Calculated properties

We ran r2SCAN meta-GGA on O_i^{0} in Cu9Al2Ge in P4/mmm (periodic cell with 48 atoms) and found that its density of states within about 0.4 eV of the Fermi energy is 0.277 states/eV per atom.
When Fe3Co3Ni4 in P3m1 is calculated with MS-PBEl, the density of states within about 0.4 eV of the Fermi energy is 0.819 states/eV per atom, the DOS spin polarization near E_F is -61.16 % and the largest on-site spin moment is 2.667 Bohr magnetons.
We ran vdW-DF-cx on Fe4IrCoSi2 in P-4m2 and found that its density of states within about 0.4 eV of the Fermi energy is 0.634 states/eV per atom, its DOS spin polarization near E_F is -19.49 % and its largest on-site spin moment is 2.643 Bohr magnetons.
When AgSbH5F in I4mm is calculated with DFT (PBEsol), the density of states within about 0.4 eV of the Fermi energy is 0.087 states/eV per atom.